Rh<sub>3</sub>Nb<sub>2</sub>V [P4/mmm], in the TaNb<sub>2</sub>Rh<sub>3</sub> lattice by r2SCAN meta-GGA → mean distance to the nearest neighbour 2.727 Å, mean distance from the V site to its 12 nearest neighbours 2.701 Å
Nb<sub>4</sub>S<sub>5</sub>Se<sub>3</sub> [Cm], in the Mo<sub>4</sub>S<sub>5</sub>Se<sub>3</sub> lattice by r²SCAN+D3(BJ) → mean distance to the nearest neighbour 2.462 Å, mean distance from the Nb site to its 6 nearest neighbours 2.484 Å
V<sub>3</sub>Zr<sub>3</sub>SiAs<sub>2</sub> [P-62m], in the Zr<sub>3</sub>Ti<sub>3</sub>SiAs<sub>2</sub> lattice by r2SCAN meta-GGA → mean distance to the nearest neighbour 2.664 Å, mean distance from the V site to its 12 nearest neighbours 2.909 Å
PdSrH<sub>4</sub> [Immm], +1.5% shear, axes [001] and [100] by r2SCAN meta-GGA → mean distance to the nearest neighbour 1.807 Å, shortest distance from H to its first shell of neighbours 1.632 Å, longest distance from H to its first shell of neighbours 1.632 Å
AlGa<sub>2</sub>Hf [I4/mmm], in the TaGa<sub>2</sub>Al lattice by r2SCAN meta-GGA → mean distance to the nearest neighbour 2.693 Å, mean distance from the Hf site to its 12 nearest neighbours 2.804 Å
CuPtSb<sub>2</sub> [P-3m1], in the NiCuSb<sub>2</sub> lattice by DFT (PBEsol) → mean distance to the nearest neighbour 2.587 Å, mean distance from the Pt site to its 8 nearest neighbours 2.628 Å
Ga<sub>2</sub>Cs<sub>2</sub>As<sub>2</sub>O [C2/m], +4.5% shear, axes [100] and [010] by HSE06 hybrid DFT → mean distance to the nearest neighbour 2.434 Å, shortest distance from Ga to its first shell of neighbours 1.872 Å, longest distance from Ga to its first shell of neighbours 1.872 Å
Al2PSb [R3m], -4.5% biaxial strain in the (10-10) plane, other dimensions held by r2SCAN meta-GGA → mean distance to the nearest neighbour 2.376 Å, shortest distance from P to its first shell of neighbours 2.299 Å, longest distance from P to its first shell of neighbours 2.420 Å
3R-CuLaO<sub>2</sub>, under uniaxial strain of +3% in the [11-20] direction, other dimensions fixed by HSE06 hybrid DFT → mean distance to the nearest neighbour 1.973 Å, shortest distance from La to its first shell of neighbours 2.445 Å, longest distance from La to its first shell of neighbours 2.482 Å
CuGePS [R3m], on the lattice of CuGePSe by r2SCAN meta-GGA → mean distance to the nearest neighbour 2.263 Å, mean distance from the S site to its 4 nearest neighbours 2.334 Å
Lu<sub>4</sub>N<sub>2</sub>O<sub>3</sub> [C2/m], in the La<sub>4</sub>N<sub>2</sub>O<sub>3</sub> lattice by r2SCAN meta-GGA → mean distance to the nearest neighbour 2.283 Å, mean distance from the Lu site to its first shell of neighbours 2.379 Å
AgMgNaF<sub>6</sub> [P312], in the NaMgCuF<sub>6</sub> lattice by r2SCAN meta-GGA → mean distance to the nearest neighbour 1.994 Å, mean distance from the Ag site to its 6 nearest neighbours 2.063 Å
Ga<sub>2</sub>Co<sub>3</sub>Ge [Cmmm], +3.6% shear, axes [100] and [001] by r2SCAN meta-GGA → mean distance to the nearest neighbour 2.427 Å, shortest distance from Co to its first shell of neighbours 2.417 Å, longest distance from Co to its first shell of neighbours 2.971 Å
Rb2Li2CaZnSe4 [C222], +3.38% shear strain between [010] and [001] by r2SCAN meta-GGA → mean distance to the nearest neighbour 2.757 Å, shortest distance from Se to its first shell of neighbours 2.497 Å, longest distance from Se to its first shell of neighbours 2.780 Å
ZnMgSe<sub>2</sub> [P-4m2], +2.25% shear, axes [100] and [001] by r2SCAN meta-GGA → mean distance to the nearest neighbour 2.487 Å, shortest distance from Se to its first shell of neighbours 2.464 Å, longest distance from Se to its first shell of neighbours 2.562 Å
Al<sub>3</sub>InN<sub>2</sub>P<sub>2</sub> [P3m1], in the GaAl<sub>3</sub>N<sub>2</sub>P<sub>2</sub> lattice by r2SCAN meta-GGA → mean distance to the nearest neighbour 2.080 Å, mean distance from the In site to its 4 nearest neighbours 2.131 Å
Zn<sub>4</sub>Cd<sub>4</sub>S<sub>7</sub>Se [P3m1], in the Mg<sub>4</sub>Zn<sub>4</sub>S<sub>7</sub>Se lattice by r2SCAN meta-GGA → mean distance to the nearest neighbour 2.360 Å, mean distance from the Cd site to its 4 nearest neighbours 2.488 Å
Cu<sub>2</sub>Pt [P-62m], in the NiCu<sub>2</sub> lattice by r2SCAN meta-GGA → mean distance to the nearest neighbour 2.413 Å, mean distance from the Pt site to its 11 nearest neighbours 2.467 Å
Cd2InAl3O8 [R-3m], on the lattice of Zn2InAl3O8 by r2SCAN meta-GGA → mean distance to the nearest neighbour 1.922 Å, mean distance from the Cd site to its 4 nearest neighbours 2.069 Å
OsCsF<sub>6</sub> [R-3m], +3.6% shear, axes [1-100] and [11-20] by HSE06 hybrid DFT → mean distance to the nearest neighbour 2.036 Å, shortest distance from F to its first shell of neighbours 1.879 Å, longest distance from F to its first shell of neighbours 1.880 Å
MnNi [P4/mmm], on the lattice of MnCu by r2SCAN meta-GGA → mean distance to the nearest neighbour 2.630 Å, mean distance from the Ni site to its 12 nearest neighbours 2.635 Å
MoN<sub>2</sub> [P6<sub>3</sub>/mmc], under uniaxial strain of +2.4% in the [11-20] direction, other dimensions fixed by r2SCAN meta-GGA → mean distance to the nearest neighbour 1.622 Å, shortest distance from N to its first shell of neighbours 1.387 Å, longest distance from N to its first shell of neighbours 1.387 Å
Ba2LaTaO6 [R-3], +2.4% biaxial strain in the (10-10) plane, other dimensions held by HSE06 hybrid DFT → mean distance to the nearest neighbour 2.208 Å, shortest distance from Ba to its first shell of neighbours 2.765 Å, longest distance from Ba to its first shell of neighbours 2.835 Å
Al<sub>2</sub>TiHf [P4/mmm], +4.5% shear, axes [001] and [110] by r2SCAN meta-GGA → mean distance to the nearest neighbour 2.865 Å, shortest distance from Ti to its first shell of neighbours 2.865 Å, longest distance from Ti to its first shell of neighbours 2.958 Å
SnPdAg [Amm2], in the AgInSn lattice by r2SCAN meta-GGA → mean distance to the nearest neighbour 2.752 Å, mean distance from the Pd site to its 11 nearest neighbours 3.097 Å
ZnSiN<sub>2</sub> [R3m], in the ZnGeN<sub>2</sub> lattice by r2SCAN meta-GGA → mean distance to the nearest neighbour 1.815 Å, mean distance from the Si site to its 4 nearest neighbours 1.873 Å
monoclinic Cu<sub>2</sub>GeS<sub>3</sub> [Cc], +1.5% biaxial (001) strain at constant perpendicular cell length by r2SCAN meta-GGA → mean distance to the nearest neighbour 2.268 Å, shortest distance from Ge to its first shell of neighbours 2.227 Å, longest distance from Ge to its first shell of neighbours 2.361 Å
LaGaSi2 [P-3m1], on the lattice of LaAlSi2 by r2SCAN meta-GGA → mean distance to the nearest neighbour 2.631 Å, mean distance from the Ga site to its 4 nearest neighbours 2.503 Å
Ta<sub>2</sub>SiGe<sub>3</sub> [Cm], in the Mo<sub>2</sub>SiGe<sub>3</sub> lattice by r2SCAN meta-GGA → mean distance to the nearest neighbour 2.671 Å, mean distance from the Ta site to its 10 nearest neighbours 2.691 Å
half-Heusler NbIrGe [F-43m], +3% uniaxial strain along [111], other dimensions held by r2SCAN meta-GGA → mean distance to the nearest neighbour 2.608 Å, shortest distance from Ge to its first shell of neighbours 2.608 Å, longest distance from Ge to its first shell of neighbours 2.651 Å
CuZr<sub>4</sub>Hf [P4/mmm], in the HfZr<sub>4</sub>Ag lattice by r2SCAN meta-GGA → mean distance to the nearest neighbour 3.041 Å, mean distance from the Cu site to its 12 nearest neighbours 2.991 Å
PbZrO<sub>4</sub> [Cmmm], in the ZrSnO<sub>4</sub> lattice by r2SCAN meta-GGA → mean distance to the nearest neighbour 2.067 Å, mean distance from the Pb site to its 6 nearest neighbours 2.118 Å